Computed values

r²SCAN with HSE06 band edges gives zirconium incorporated on the scandium sublattice in Ba3Sc4O9 [#166] (site 6c at 0 0 0.16, in the growth that favours it most) an energy of formation for net charge +1 with the electron chemical potential at the VBM of -3.64 eV and an energy of formation for net charge -1 with the electron chemical potential at the VBM of 5.26 eV.

r²SCAN with HSE06 band edges gives Ge on Si's site in Ba2AgSi3 [Fddd] (site 32h at 0.11 0.3 0.88, in the growth that favours it most) an energy of formation for net charge 0 with the electron chemical potential at the VBM of 0.07 eV.

r²SCAN with HSE06 band edges predicts that sulfur incorporated on the oxygen sublattice in α-quartz GeO2 (in the growth that favours it most) (remark: further charges may be stable) has an energy of formation for net charge +4 with the electron chemical potential at the VBM of -4.79 eV, an energy of formation for net charge +3 with the electron chemical potential at the VBM of -3.57 eV, an energy of formation for net charge +2 with the electron chemical potential at the VBM of -2.18 eV, an energy of formation for net charge +1 with the electron chemical potential at the VBM of -0.90 eV and an energy of formation for net charge 0 with the electron chemical potential at the VBM of 0.80 eV.

r²SCAN with HSE06 band edges gives hydrogen at an interstitial site in HgZnS2 [#31] (in the growth that favours it most) an energy of formation for net charge +1 with the electron chemical potential at the VBM of 0.23 eV, an energy of formation for net charge 0 with the electron chemical potential at the VBM of 1.71 eV and an energy of formation for net charge -1 with the electron chemical potential at the VBM of 3.75 eV.

r²SCAN+rVV10 with HSE06 band edges predicts that hydrogen at an interstitial site in MgBe2Te3 [#9] (in the growth that favours it most) has an energy of formation for net charge +1 with the electron chemical potential at the VBM of 1.07 eV and an energy of formation for net charge -1 with the electron chemical potential at the VBM of 2.85 eV.

r²SCAN with HSE06 band edges gives Co on Mg's site in MgO [Fm-3m] (in the growth that favours it most) an energy of formation for net charge +3 with the electron chemical potential at the VBM of -2.45 eV, an energy of formation for net charge +2 with the electron chemical potential at the VBM of -2.95 eV, an energy of formation for net charge +1 with the electron chemical potential at the VBM of -2.13 eV, an energy of formation for net charge 0 with the electron chemical potential at the VBM of 0.28 eV and an energy of formation for net charge -1 with the electron chemical potential at the VBM of 5.19 eV.

r²SCAN with HSE06 band edges gives hydrogen at an interstitial site in MgCrO4 [#63] (in equilibrium with the phases into which the crystal would decompose) an energy of formation for net charge +1 with the electron chemical potential at the VBM of -1.50 eV and an energy of formation for net charge 0 with the electron chemical potential at the VBM of 0.90 eV.

r²SCAN with HSE06 band edges predicts that copper incorporated on the zinc sublattice in ZnS [#156] (site 1b at 1/3 2/3 0.75, in the growth that favours it most) (remark: further charges may be stable) has an energy of formation for net charge 0 with the electron chemical potential at the VBM of 0.55 eV and an energy of formation for net charge -1 with the electron chemical potential at the VBM of 1.75 eV.

r²SCAN with HSE06 band edges predicts that interstitial nitrogen in Ca3N2 [#167] (in the growth that favours it most) has an energy of formation for net charge +1 with the electron chemical potential at the VBM of 0.19 eV, an energy of formation for net charge 0 with the electron chemical potential at the VBM of 1.31 eV, an energy of formation for net charge -1 with the electron chemical potential at the VBM of 2.64 eV and an energy of formation for net charge -2 with the electron chemical potential at the VBM of 4.88 eV.

r²SCAN with HSE06 band edges gives hydrogen at an interstitial site in InGa2N3 [#36] (in the growth that favours it most) an energy of formation for net charge +1 with the electron chemical potential at the VBM of -0.03 eV and an energy of formation for net charge 0 with the electron chemical potential at the VBM of 2.11 eV.

r²SCAN+rVV10 with HSE06 band edges predicts that hydrogen at an interstitial site in CsSCN [#62] (in the growth that favours it most) has an energy of formation for net charge +1 with the electron chemical potential at the VBM of -0.49 eV, an energy of formation for net charge 0 with the electron chemical potential at the VBM of 2.20 eV and an energy of formation for net charge -1 with the electron chemical potential at the VBM of 5.02 eV.

r²SCAN with HSE06 band edges gives Al on Zr's site in Na2CaZrSi2O7F2 [P21/c] (in the growth that favours it most) (remark: further charges may be stable) an energy of formation for net charge 0 with the electron chemical potential at the VBM of 1.80 eV and an energy of formation for net charge -1 with the electron chemical potential at the VBM of 3.73 eV.

r²SCAN+rVV10 with HSE06 band edges predicts that I on Se's site in γ-InSe [R3m] (site 3a at 0 0 0.28, in the growth that favours it most) has an energy of formation for net charge +1 with the electron chemical potential at the VBM of 0.12 eV, an energy of formation for net charge 0 with the electron chemical potential at the VBM of 1.25 eV and an energy of formation for net charge -1 with the electron chemical potential at the VBM of 2.74 eV.

r²SCAN+rVV10 with HSE06 band edges predicts that the selenium vacancy in HgZnSe2 [#122] (in the growth that favours it most) has an energy of formation for net charge +2 with the electron chemical potential at the VBM of 0.47 eV, an energy of formation for net charge 0 with the electron chemical potential at the VBM of 1.46 eV, an energy of formation for net charge -1 with the electron chemical potential at the VBM of 2.99 eV and an energy of formation for net charge -2 with the electron chemical potential at the VBM of 4.13 eV.

r²SCAN with HSE06 band edges predicts that Pb on Bi's site in NdBi2O4I [P4/mmm] (in the growth that favours it most) has an energy of formation for net charge 0 with the electron chemical potential at the VBM of 1.04 eV and an energy of formation for net charge -1 with the electron chemical potential at the VBM of 1.42 eV.

r²SCAN+rVV10 with HSE06 band edges predicts that an antimony-on-aluminum antisite defect in Ga7AlSb8 [#216] (in the growth that favours it most) (remark: further charges may be stable) has an energy of formation for net charge +2 with the electron chemical potential at the VBM of 0.73 eV, an energy of formation for net charge +1 with the electron chemical potential at the VBM of 1.07 eV and an energy of formation for net charge 0 with the electron chemical potential at the VBM of 1.81 eV.